Relaxed structures from a DFT study of Re at the coincidence interface of Mo(110) with two sheets of graphene

They can include metastable forms and reference structures, such as a clean host or a free molecule. Learned potentials proposed many of the starting structures, and made any amorphous part.

A periodic cell (127 Mo and 1 Re atoms), relaxed in r2SCAN+rVV10:
128
Lattice="12.5754 0 0 0 12.5754 0 0 0 12.5754" pbc="T T T"
Re 0 0 -0.001
Mo 3.135 0.001 0
Mo 6.287 0 0
Mo 9.439 0.001 0
Mo 0 3.136 0
Mo 3.143 3.143 0
Mo 6.287 3.144 0
Mo 9.432 3.144 0
Mo 0 6.288 0
Mo 3.143 6.288 0
Mo 6.287 6.288 0
Mo 9.431 6.288 0
Mo 0 9.44 0
Mo 3.143 9.433 0
Mo 6.288 9.432 0
Mo 9.432 9.433 0
Mo 1.57 1.57 1.57
Mo 4.714 1.572 1.572
Mo 7.861 1.572 1.571
Mo 11.005 1.571 1.569
Mo 1.571 4.715 1.571
Mo 4.715 4.716 1.571
Mo 7.859 4.716 1.571
Mo 11.003 4.715 1.571
Mo 1.572 7.862 1.571
Mo 4.715 7.86 1.571
Mo 7.859 7.86 1.571
Mo 11.003 7.862 1.571
Mo 1.57 11.006 1.57
Mo 4.714 11.004 1.571
Mo 7.861 11.004 1.571
Mo 11.005 11.006 1.569
Mo 0 0.001 3.135
Mo 3.143 0 3.143
Mo 6.287 0.001 3.143
Mo 9.432 0.001 3.142
Mo 0 3.144 3.143
Mo 3.145 3.146 3.146
Mo 6.287 3.144 3.143
Mo 9.429 3.146 3.146
Mo 0 6.288 3.143
Mo 3.143 6.288 3.143
Mo 6.288 6.288 3.143
Mo 9.432 6.288 3.143
Mo 0 9.433 3.143
Mo 3.146 9.43 3.145
Mo 6.287 9.432 3.143
Mo 9.429 9.43 3.146
Mo 1.571 1.572 4.714
Mo 4.715 1.572 4.716
Mo 7.859 1.572 4.715
Mo 11.003 1.572 4.714
Mo 1.571 4.716 4.715
Mo 4.715 4.716 4.715
Mo 7.86 4.716 4.715
Mo 11.003 4.716 4.715
Mo 1.572 7.86 4.715
Mo 4.715 7.86 4.715
Mo 7.86 7.861 4.715
Mo 11.004 7.86 4.715
Mo 1.571 11.004 4.714
Mo 4.715 11.004 4.715
Mo 7.859 11.004 4.715
Mo 11.003 11.004 4.713
Mo 0 0 6.287
Mo 3.143 0.001 6.288
Mo 6.287 0 6.287
Mo 9.432 0.001 6.287
Mo 0 3.144 6.287
Mo 3.143 3.144 6.287
Mo 6.287 3.144 6.287
Mo 9.431 3.144 6.287
Mo 0 6.288 6.287
Mo 3.143 6.288 6.287
Mo 6.287 6.288 6.287
Mo 9.431 6.288 6.287
Mo 0 9.432 6.287
Mo 3.144 9.432 6.287
Mo 6.288 9.432 6.287
Mo 9.431 9.432 6.287
Mo 1.571 1.572 7.861
Mo 4.715 1.572 7.859
Mo 7.859 1.572 7.859
Mo 11.003 1.572 7.861
Mo 1.572 4.716 7.859
Mo 4.715 4.716 7.86
Mo 7.86 4.716 7.86
Mo 11.003 4.716 7.859
Mo 1.571 7.86 7.859
Mo 4.715 7.86 7.86
Mo 7.86 7.86 7.86
Mo 11.003 7.86 7.859
Mo 1.572 11.004 7.861
Mo 4.716 11.004 7.859
Mo 7.859 11.004 7.859
Mo 11.003 11.004 7.861
Mo 0 0.001 9.44
Mo 3.142 0 9.432
Mo 6.287 0.001 9.432
Mo 9.432 0 9.432
Mo -0.001 3.143 9.432
Mo 3.145 3.146 9.429
Mo 6.287 3.144 9.431
Mo 9.429 3.146 9.429
Mo 0 6.288 9.432
Mo 3.143 6.288 9.431
Mo 6.287 6.288 9.431
Mo 9.431 6.288 9.431
Mo 0 9.433 9.432
Mo 3.145 9.43 9.429
Mo 6.287 9.432 9.431
Mo 9.429 9.43 9.429
Mo 1.57 1.571 11.005
Mo 4.714 1.572 11.003
Mo 7.861 1.572 11.003
Mo 11.005 1.57 11.005
Mo 1.571 4.715 11.003
Mo 4.715 4.716 11.003
Mo 7.859 4.716 11.003
Mo 11.003 4.715 11.003
Mo 1.572 7.862 11.003
Mo 4.715 7.86 11.003
Mo 7.859 7.86 11.003
Mo 11.003 7.862 11.003
Mo 1.57 11.006 11.005
Mo 4.714 11.004 11.003
Mo 7.861 11.004 11.003
Mo 11.005 11.006 11.005

A periodic cell (128 Mo and 1 Re atoms), relaxed in r2SCAN+rVV10:
129
Lattice="12.5754 0 0 0 12.5754 0 0 0 12.5754" pbc="T T T"
Mo 6.298 9.458 0
Mo 5.206 7.041 0.748
Mo 1.534 11.042 1.547
Mo 7.883 1.55 1.564
Mo 1.583 1.566 1.566
Mo 4.733 1.554 1.565
Mo 11.022 1.554 1.562
Mo 4.722 4.608 1.57
Mo 1.563 4.682 1.573
Mo 7.916 4.653 1.604
Mo 11.024 4.693 1.564
Mo 7.865 7.843 1.566
Mo 11.008 7.842 1.564
Mo 1.553 7.852 1.574
Mo 7.894 11.011 1.559
Mo 11.008 10.991 1.563
Mo 4.733 11.07 1.569
Mo 4.411 8.51 2.238
Mo 6.312 0.009 3.145
Mo 12.567 0.01 3.138
Mo 0.017 3.133 3.136
Mo 3.155 3.129 3.142
Mo 6.311 3.117 3.141
Mo 9.455 3.123 3.143
Mo 0.007 6.274 3.137
Mo 3.159 6.272 3.129
Mo 9.448 6.273 3.131
Mo 9.469 9.42 3.14
Mo 12.526 9.425 3.147
Mo 9.452 12.564 3.136
Mo 3.14 0.027 3.156
Mo 6.301 6.279 3.174
Mo 6.481 9.516 3.234
Mo 2.799 9.658 3.378
Mo 1.58 1.586 4.719
Mo 4.731 1.565 4.71
Mo 7.878 1.561 4.708
Mo 11.016 1.568 4.701
Mo 1.591 4.707 4.703
Mo 4.73 4.705 4.709
Mo 7.877 4.699 4.704
Mo 11.021 4.703 4.701
Mo 7.894 7.836 4.733
Mo 11.007 7.841 4.713
Mo 4.726 11.004 4.724
Mo 7.905 11.01 4.733
Mo 11.002 11 4.721
Mo 1.536 7.827 4.763
Mo 4.733 7.847 4.794
Mo 1.49 11.093 4.816
Mo 0.002 0.006 6.305
Mo 3.169 0.006 6.303
Mo 0.022 3.134 6.276
Mo 3.164 3.136 6.28
Mo 6.304 3.123 6.269
Mo 9.454 3.122 6.262
Mo 0.015 6.266 6.28
Mo 3.156 6.268 6.293
Mo 6.311 6.266 6.289
Mo 9.451 6.268 6.271
Mo 3.141 9.434 6.325
Mo 6.313 9.423 6.305
Mo 9.452 9.415 6.286
Mo 12.566 9.415 6.306
Mo 6.301 12.557 6.278
Mo 9.444 12.562 6.284
Mo 7.877 1.535 7.834
Mo 11.033 1.544 7.842
Mo 1.591 4.697 7.846
Mo 4.733 4.696 7.85
Mo 7.891 4.682 7.803
Mo 11.037 4.695 7.827
Mo 7.882 7.842 7.848
Mo 1.597 1.56 7.858
Mo 4.732 1.553 7.85
Mo 1.584 7.843 7.864
Mo 4.732 7.842 7.853
Mo 11.022 7.84 7.852
Mo 1.579 10.996 7.884
Mo 4.731 10.989 7.861
Mo 7.879 10.984 7.858
Mo 11.016 10.98 7.866
Mo 0.035 3.114 9.412
Mo 3.165 3.126 9.425
Mo 6.298 3.083 9.383
Mo 9.509 3.058 9.356
Mo 6.326 6.249 9.386
Mo 0.017 6.266 9.417
Mo 3.152 6.26 9.409
Mo 9.484 6.265 9.387
Mo 0.016 9.413 9.43
Mo 3.154 9.419 9.427
Mo 6.311 9.419 9.414
Mo 9.453 9.419 9.421
Mo 6.304 12.545 9.421
Mo 9.454 12.539 9.42
Mo 0.021 12.553 9.433
Mo 3.164 12.557 9.433
Mo 8.058 4.484 10.779
Mo 4.719 7.849 10.901
Mo 1.592 1.547 10.995
Mo 7.89 1.507 10.979
Mo 11.037 1.53 10.994
Mo 4.733 1.551 10.994
Mo 1.565 4.678 10.976
Mo 4.729 4.7 11.001
Mo 11.049 4.678 10.977
Mo 11.023 7.841 10.991
Mo 1.563 7.85 10.979
Mo 7.91 7.874 10.957
Mo 1.591 10.979 11.004
Mo 4.729 10.988 11.004
Mo 7.877 10.982 10.997
Mo 11.021 10.978 11.001
Re 6.808 5.873 12.184
Mo 6.326 3.088 12.549
Mo 2.972 6.211 12.511
Mo 0.018 3.119 12.566
Mo 3.154 3.11 12.559
Mo 9.484 3.088 12.563
Mo 9.489 6.264 12.561
Mo 12.556 6.266 12.565
Mo 0.006 9.412 12.572
Mo 3.157 9.407 12.572
Mo 9.446 9.41 12.568
Mo 9.451 12.549 12.565
Mo 0.014 12.557 12.564
Mo 3.155 12.568 12.567
Mo 6.309 12.569 12.564

A periodic cell (88 C, 95 Mo and 1 Re atoms), relaxed in r2SCAN+rVV10 with the first 60 atoms held:
184
Lattice="1.8149 10.2666 0 -9.9819 5.1333 0 1.5356 -0.8638 19.158" pbc="T T T"
C -5.473 10.73 13.515
C -4.086 11.024 13.556
C -4.894 8.398 13.664
C -3.52 8.694 13.7
C -5.863 9.403 13.68
C -3.122 10.023 13.72
C -6.438 11.729 13.681
C -6.036 13.057 13.738
C -4.665 13.352 13.743
C -3.699 12.345 13.768
C -5.284 7.086 13.942
C -6.088 4.4 14.004
C 2.191 6.304 14.019
C -2.564 7.698 13.98
C -7.204 9.109 14.049
C -6.99 14.052 14.034
C -4.173 2.376 14.132
C -4.732 4.732 14.127
C -8.411 5.111 14.133
C -7.046 5.419 14.098
C -4.325 6.07 14.054
C -2.96 6.374 14.087
C -6.639 6.76 14.107
C -1.772 10.313 14.091
C 1.794 4.966 14.169
C 1.209 7.289 14.19
C -7.604 7.77 14.231
C -1.184 7.99 14.183
C 1.611 8.627 14.218
C -0.783 9.33 14.216
C 0.599 0.989 14.321
C -1.795 1.696 14.327
C 0.995 2.318 14.279
C -3.769 3.719 14.279
C -2.386 4.034 14.284
C 0.403 4.657 14.289
C -1.989 5.363 14.285
C -0.193 6.996 14.263
C 0.618 9.624 14.3
C -1.373 11.651 14.26
C -0.797 0.695 14.408
C -1.396 3.029 14.396
C 0.005 3.324 14.389
C -0.593 5.658 14.356
Mo -6.158 7.075 16.447
Mo 1.085 1.962 16.542
Mo -7.962 4.524 16.469
Mo -5.227 4.489 16.457
Mo -2.489 4.467 16.54
Mo -3.43 7.044 16.461
Mo 2.043 7.047 16.482
Mo -0.707 7.073 16.534
Mo -7.042 9.609 16.457
Mo -4.327 9.641 16.536
Mo -1.64 9.649 16.503
Mo 1.114 9.608 16.546
Mo -5.235 12.199 16.531
Mo -2.529 12.222 16.48
Mo -1.604 1.899 16.568
Mo 0.206 4.518 16.552
Mo -3.144 2.801 1.749
Mo -0.412 2.796 1.737
Mo -9.49 5.362 1.736
Mo -6.778 5.37 1.729
Mo -4.057 5.372 1.742
Mo -1.321 5.368 1.744
Mo -7.676 7.93 1.726
Mo -4.962 7.937 1.734
Mo -2.229 7.927 1.747
Mo 0.492 7.931 1.74
Mo -8.584 10.5 1.739
Mo -5.869 10.499 1.731
Mo -3.144 10.495 1.741
Mo -0.421 10.499 1.743
Mo -6.772 13.065 1.732
Mo -4.056 13.067 1.736
Mo -1.323 1.518 3.965
Mo -7.678 4.086 3.961
Mo -4.957 4.092 3.961
Mo -2.228 4.087 3.967
Mo 0.491 4.089 3.956
Mo -8.586 6.65 3.959
Mo -3.135 6.647 3.967
Mo -5.868 6.656 3.958
Mo -0.417 6.652 3.977
Mo -6.776 9.218 3.957
Mo -4.043 9.215 3.958
Mo -1.32 9.209 3.964
Mo 1.397 9.219 3.962
Mo -7.683 11.79 3.964
Mo -4.955 11.786 3.954
Mo -2.231 11.788 3.961
Mo -5.865 10.502 6.141
Mo 0.507 0.219 6.194
Mo -3.144 2.828 6.187
Mo -0.417 2.793 6.188
Mo -6.774 5.369 6.19
Mo -4.05 5.38 6.187
Mo -1.339 5.366 6.223
Mo 1.373 5.36 6.196
Mo -7.702 7.92 6.184
Mo -4.951 7.936 6.154
Mo -2.224 7.933 6.216
Mo 0.497 7.942 6.23
Mo -3.111 10.518 6.171
Mo -0.401 10.499 6.183
Mo -6.776 13.07 6.167
Mo -4.033 13.086 6.178
Re -1.321 1.525 8.204
Mo -2.222 4.063 8.334
Mo -5.863 6.643 8.325
Mo -6.764 9.188 8.307
Mo -4.065 9.266 8.304
Mo -7.651 11.751 8.339
Mo -4.95 11.824 8.294
Mo -7.691 4.113 8.35
Mo -4.922 4.076 8.361
Mo 0.48 4.087 8.41
Mo -0.407 6.642 8.422
Mo -8.632 6.667 8.405
Mo -3.137 6.688 8.393
Mo -1.322 9.247 8.394
Mo 1.379 9.213 8.399
Mo -2.187 11.77 8.38
C -5.08 10.647 10.427
C -5.888 8.019 10.46
C -4.486 8.315 10.511
C -6.885 9.02 10.549
C -4.086 9.644 10.535
C -6.485 10.354 10.451
C -4.679 11.981 10.521
C -5.679 12.983 10.493
C -7.097 4.055 10.6
C -5.691 4.346 10.645
C -5.291 5.686 10.63
C 1.131 5.909 10.621
C -6.289 6.681 10.58
C -2.695 9.962 10.556
C -7.471 11.361 10.59
C -3.282 12.289 10.618
C -7.075 12.693 10.595
C -7.686 6.385 10.727
C -3.509 7.304 10.687
C -2.138 7.611 10.705
C -8.275 8.705 10.674
C -1.727 8.955 10.707
C -2.291 11.302 10.746
C -4.702 3.361 10.781
C 0.725 4.566 10.783
C -8.085 5.046 10.772
C -3.904 5.978 10.787
C -1.184 6.591 10.847
C 0.173 6.927 10.755
C 1.312 2.237 10.889
C 0.583 8.262 10.874
C 1.944 8.568 10.855
C -0.377 9.279 10.952
C 2.345 9.887 11.03
C -3.349 3.652 11.13
C -0.615 4.27 11.148
C -2.948 4.98 11.089
C -1.581 5.278 11.125
C -0.958 11.592 11.17
C -0.426 0.611 11.308
C -0.03 1.945 11.271
C -2.389 2.652 11.343
C 0.009 10.585 11.255
C -1.001 2.95 11.376
Mo -6.162 3.217 18.647
Mo -7.048 5.78 18.641
Mo -4.33 5.792 18.637
Mo -5.223 8.354 18.642
Mo 0.214 0.649 18.708
Mo -3.447 3.213 18.68
Mo -0.699 3.218 18.721
Mo 2.049 3.226 18.673
Mo -1.608 5.786 18.7
Mo 1.135 5.792 18.677
Mo -2.511 8.339 18.672
Mo 0.206 8.346 18.683
Mo 2.924 8.355 18.673
Mo -6.141 10.931 18.651
Mo -3.434 10.904 18.663
Mo -0.722 10.904 18.689

A periodic cell (88 C, 95 Mo and 1 Re atoms), relaxed in r2SCAN+rVV10 with the first 60 atoms held:
184
Lattice="1.8149 10.2666 0 -9.9819 5.1333 0 1.5356 -0.8638 19.158" pbc="T T T"
C -5.473 10.73 13.515
C -4.086 11.024 13.556
C -4.894 8.398 13.664
C -3.52 8.694 13.7
C -5.863 9.403 13.68
C -3.122 10.023 13.72
C -6.438 11.729 13.681
C -6.036 13.057 13.738
C -4.665 13.352 13.743
C -3.699 12.345 13.768
C -5.284 7.086 13.942
C -6.088 4.4 14.004
C 2.191 6.304 14.019
C -2.564 7.698 13.98
C -7.204 9.109 14.049
C -6.99 14.052 14.034
C -4.173 2.376 14.132
C -4.732 4.732 14.127
C -8.411 5.111 14.133
C -7.046 5.419 14.098
C -4.325 6.07 14.054
C -2.96 6.374 14.087
C -6.639 6.76 14.107
C -1.772 10.313 14.091
C 1.794 4.966 14.169
C 1.209 7.289 14.19
C -7.604 7.77 14.231
C -1.184 7.99 14.183
C 1.611 8.627 14.218
C -0.783 9.33 14.216
C 0.599 0.989 14.321
C -1.795 1.696 14.327
C 0.995 2.318 14.279
C -3.769 3.719 14.279
C -2.386 4.034 14.284
C 0.403 4.657 14.289
C -1.989 5.363 14.285
C -0.193 6.996 14.263
C 0.618 9.624 14.3
C -1.373 11.651 14.26
C -0.797 0.695 14.408
C -1.396 3.029 14.396
C 0.005 3.324 14.389
C -0.593 5.658 14.356
Mo -6.158 7.075 16.447
Mo 1.085 1.962 16.542
Mo -7.962 4.524 16.469
Mo -5.227 4.489 16.457
Mo -2.489 4.467 16.54
Mo -3.43 7.044 16.461
Mo 2.043 7.047 16.482
Mo -0.707 7.073 16.534
Mo -7.042 9.609 16.457
Mo -4.327 9.641 16.536
Mo -1.64 9.649 16.503
Mo 1.114 9.608 16.546
Mo -5.235 12.199 16.531
Mo -2.529 12.222 16.48
Mo -1.604 1.899 16.568
Mo 0.206 4.518 16.552
Mo -0.413 2.798 1.742
Mo -9.493 5.364 1.739
Mo -6.78 5.374 1.729
Mo -4.057 5.375 1.743
Mo -7.681 7.932 1.725
Mo -4.964 7.941 1.736
Mo 0.492 7.933 1.749
Mo -8.584 10.502 1.74
Mo -5.87 10.502 1.734
Mo -3.144 10.498 1.745
Mo -0.422 10.501 1.75
Mo -6.773 13.068 1.734
Mo -4.055 13.071 1.734
Mo -3.145 2.803 1.751
Mo -1.322 5.369 1.75
Mo -2.233 7.932 1.752
Mo -1.325 1.523 3.973
Mo -7.678 4.089 3.959
Mo -4.959 4.094 3.959
Mo -2.23 4.088 3.972
Mo 0.488 4.089 3.968
Mo -8.588 6.656 3.964
Mo -5.872 6.662 3.958
Mo -3.14 6.652 3.971
Mo -0.418 6.655 3.98
Mo -6.779 9.223 3.958
Mo -4.051 9.223 3.967
Mo -1.32 9.217 3.977
Mo 1.397 9.225 3.97
Mo -7.68 11.789 3.974
Mo -4.956 11.79 3.953
Mo -2.231 11.79 3.966
Re -5.866 10.509 6.141
Mo 0.497 0.241 6.2
Mo -3.135 2.824 6.197
Mo -0.421 2.795 6.213
Mo -6.776 5.377 6.184
Mo -4.057 5.375 6.186
Mo -1.346 5.371 6.223
Mo 1.372 5.368 6.195
Mo -7.698 7.938 6.188
Mo -4.956 7.939 6.154
Mo -2.232 7.933 6.216
Mo 0.492 7.946 6.229
Mo -3.118 10.518 6.171
Mo -0.393 10.509 6.208
Mo -6.775 13.079 6.161
Mo -4.036 13.084 6.173
Mo -1.33 1.523 8.323
Mo -7.688 4.121 8.345
Mo -2.228 4.081 8.333
Mo -5.864 6.653 8.325
Mo -6.766 9.201 8.306
Mo -4.088 9.274 8.293
Mo -7.633 11.752 8.319
Mo -4.954 11.84 8.29
Mo -4.933 4.084 8.354
Mo 0.482 4.115 8.413
Mo -0.407 6.644 8.422
Mo -8.607 6.677 8.395
Mo -3.144 6.686 8.398
Mo -1.343 9.24 8.392
Mo 1.387 9.191 8.401
Mo -2.214 11.772 8.372
C -6.509 10.408 10.445
C -5.105 10.701 10.432
C -5.912 8.073 10.462
C -4.512 8.369 10.515
C -4.113 9.696 10.528
C -2.723 10.015 10.53
C -4.705 12.033 10.521
C -5.703 13.037 10.48
C -7.12 4.107 10.596
C -5.717 4.4 10.648
C -5.317 5.74 10.648
C 1.106 5.96 10.616
C -6.312 6.734 10.588
C -6.909 9.074 10.55
C -7.495 11.414 10.576
C -3.31 12.345 10.6
C -7.1 12.746 10.568
C -7.709 6.439 10.726
C 0.146 6.976 10.736
C -3.536 7.358 10.691
C -2.166 7.663 10.709
C -8.297 8.761 10.691
C -1.758 9.005 10.686
C -2.32 11.356 10.713
C -4.728 3.416 10.773
C 0.703 4.62 10.801
C -8.108 5.101 10.754
C -3.93 6.033 10.803
C 0.556 8.315 10.804
C 1.918 8.623 10.802
C 1.291 2.293 10.893
C -1.211 6.643 10.852
C -0.403 9.335 10.872
C 2.319 9.942 10.978
C -3.375 3.708 11.128
C -2.975 5.036 11.107
C -1.605 5.335 11.148
C -0.983 11.65 11.113
C -0.453 0.669 11.243
C -0.637 4.328 11.171
C -0.016 10.644 11.171
C -0.055 2.002 11.256
C -2.414 2.708 11.32
C -1.026 3.004 11.373
Mo -6.164 3.218 18.648
Mo -7.049 5.782 18.642
Mo -4.331 5.793 18.638
Mo -5.223 8.356 18.642
Mo 0.213 0.65 18.711
Mo -3.447 3.214 18.682
Mo -0.699 3.22 18.722
Mo 2.047 3.228 18.674
Mo -1.609 5.787 18.703
Mo 1.134 5.795 18.679
Mo -2.512 8.341 18.673
Mo 0.206 8.347 18.685
Mo 2.923 8.356 18.675
Mo -6.143 10.932 18.654
Mo -3.434 10.905 18.665
Mo -0.722 10.905 18.689

A periodic cell (88 C, 95 Mo and 1 Re atoms), relaxed in r2SCAN+rVV10 with the first 60 atoms held:
184
Lattice="1.8149 10.2666 0 -9.9819 5.1333 0 1.5356 -0.8638 19.158" pbc="T T T"
C -5.473 10.73 13.515
C -4.086 11.024 13.556
C -4.894 8.398 13.664
C -3.52 8.694 13.7
C -5.863 9.403 13.68
C -3.122 10.023 13.72
C -6.438 11.729 13.681
C -6.036 13.057 13.738
C -4.665 13.352 13.743
C -3.699 12.345 13.768
C -5.284 7.086 13.942
C -6.088 4.4 14.004
C 2.191 6.304 14.019
C -2.564 7.698 13.98
C -7.204 9.109 14.049
C -6.99 14.052 14.034
C -4.173 2.376 14.132
C -4.732 4.732 14.127
C -8.411 5.111 14.133
C -7.046 5.419 14.098
C -4.325 6.07 14.054
C -2.96 6.374 14.087
C -6.639 6.76 14.107
C -1.772 10.313 14.091
C 1.794 4.966 14.169
C 1.209 7.289 14.19
C -7.604 7.77 14.231
C -1.184 7.99 14.183
C 1.611 8.627 14.218
C -0.783 9.33 14.216
C 0.599 0.989 14.321
C -1.795 1.696 14.327
C 0.995 2.318 14.279
C -3.769 3.719 14.279
C -2.386 4.034 14.284
C 0.403 4.657 14.289
C -1.989 5.363 14.285
C -0.193 6.996 14.263
C 0.618 9.624 14.3
C -1.373 11.651 14.26
C -0.797 0.695 14.408
C -1.396 3.029 14.396
C 0.005 3.324 14.389
C -0.593 5.658 14.356
Mo -6.158 7.075 16.447
Mo 1.085 1.962 16.542
Mo -7.962 4.524 16.469
Mo -5.227 4.489 16.457
Mo -2.489 4.467 16.54
Mo -3.43 7.044 16.461
Mo 2.043 7.047 16.482
Mo -0.707 7.073 16.534
Mo -7.042 9.609 16.457
Mo -4.327 9.641 16.536
Mo -1.64 9.649 16.503
Mo 1.114 9.608 16.546
Mo -5.235 12.199 16.531
Mo -2.529 12.222 16.48
Mo -1.604 1.899 16.568
Mo 0.206 4.518 16.552
Mo -0.41 2.795 1.747
Mo -9.491 5.363 1.74
Mo -6.779 5.372 1.731
Mo -4.057 5.373 1.744
Mo -7.678 7.931 1.73
Mo -4.961 7.94 1.731
Mo -2.23 7.928 1.747
Mo 0.491 7.933 1.743
Mo -8.585 10.5 1.74
Mo -5.869 10.5 1.732
Mo -3.141 10.496 1.745
Mo -0.421 10.5 1.749
Mo -6.774 13.066 1.73
Mo -4.056 13.068 1.738
Mo -3.146 2.803 1.756
Mo -1.32 5.366 1.75
Mo -1.323 1.518 3.977
Mo -7.677 4.088 3.959
Mo -4.963 4.097 3.966
Mo -2.229 4.087 3.976
Mo 0.49 4.085 3.97
Mo -8.582 6.647 3.971
Mo -3.136 6.647 3.969
Mo -5.871 6.657 3.957
Mo -0.417 6.654 3.977
Mo -6.778 9.22 3.958
Mo -4.044 9.213 3.958
Mo -1.317 9.213 3.973
Mo 1.397 9.224 3.97
Mo -7.683 11.793 3.966
Mo -4.954 11.787 3.953
Mo -2.232 11.789 3.967
Mo -5.865 10.506 6.139
Mo 0.499 0.227 6.204
Mo -3.136 2.822 6.198
Mo -0.42 2.791 6.213
Re -6.776 5.37 6.189
Mo -4.056 5.379 6.184
Mo -1.331 5.367 6.225
Mo 1.375 5.374 6.196
Mo -7.701 7.923 6.187
Mo -4.959 7.928 6.152
Mo -2.228 7.927 6.214
Mo 0.496 7.945 6.23
Mo -3.115 10.506 6.172
Mo -0.404 10.507 6.206
Mo -6.768 13.083 6.164
Mo -4.032 13.09 6.172
Mo -1.327 1.519 8.318
Mo -7.685 4.118 8.342
Mo -4.935 4.083 8.347
Mo -2.226 4.081 8.333
Mo -5.865 6.646 8.317
Mo -6.759 9.201 8.306
Mo -4.073 9.254 8.304
Mo -7.644 11.765 8.335
Mo -4.949 11.829 8.29
Mo 0.491 4.109 8.414
Mo -0.409 6.645 8.427
Mo -8.606 6.677 8.39
Mo -3.142 6.673 8.393
Mo -1.337 9.226 8.397
Mo 1.385 9.199 8.397
Mo -2.212 11.77 8.372
C -5.08 10.664 10.429
C -5.885 8.037 10.46
C -4.485 8.332 10.516
C -4.087 9.66 10.534
C -2.697 9.978 10.542
C -6.483 10.371 10.454
C -4.679 11.997 10.518
C -5.679 13 10.486
C -7.094 4.071 10.587
C -5.689 4.363 10.63
C -5.288 5.703 10.62
C 1.133 5.927 10.634
C -6.285 6.699 10.573
C -6.882 9.038 10.55
C -7.469 11.378 10.591
C -3.284 12.307 10.606
C -7.074 12.709 10.59
C -8.082 5.064 10.746
C -7.683 6.403 10.707
C -3.508 7.321 10.69
C -2.138 7.627 10.714
C -8.272 8.725 10.674
C -1.729 8.97 10.703
C -2.294 11.319 10.723
C -4.7 3.378 10.761
C 0.73 4.585 10.795
C -3.901 5.996 10.785
C 0.175 6.943 10.767
C 1.946 8.585 10.837
C 1.316 2.255 10.868
C -1.183 6.609 10.865
C 0.584 8.278 10.859
C -0.376 9.296 10.915
C 2.347 9.905 10.992
C -3.347 3.67 11.116
C -2.947 4.998 11.088
C -1.578 5.298 11.139
C -0.956 11.612 11.122
C -0.028 1.965 11.244
C -0.611 4.29 11.156
C 0.011 10.607 11.196
C -0.425 0.632 11.254
C -2.386 2.671 11.313
C -0.999 2.967 11.361
Mo -6.163 3.217 18.648
Mo -7.049 5.781 18.643
Mo -4.331 5.792 18.638
Mo -5.223 8.355 18.642
Mo 0.213 0.65 18.712
Mo -3.446 3.213 18.682
Mo -0.698 3.218 18.723
Mo 2.048 3.226 18.675
Mo -1.608 5.786 18.701
Mo 1.135 5.793 18.677
Mo -2.511 8.34 18.673
Mo 0.207 8.347 18.684
Mo 2.924 8.357 18.673
Mo -6.142 10.931 18.653
Mo -3.433 10.905 18.664
Mo -0.722 10.905 18.69
